First-principles data

Q: What does harmonic transition-state theory on r2SCAN+rVV10//rev-vdW-DF2 give for the reaction Rh(MeCp)(chd)* → Rh(cyclo[CH2CHCHCHCHCH])(MeCp)* + H* on Rh(100) (chd: 1,3-cyclohexadiene) (remark: the same calculation in rev-vdW-DF2 missed its lab check on barriers; a bond is so stretched that an adsorbate may be little more than its pieces; a lower path, on which other bonds change too, may exist)?
A: The log10 of the reverse rate coefficient in s⁻¹ per surface site at 300 °C, for unit coverages of the reacting species is -24.1.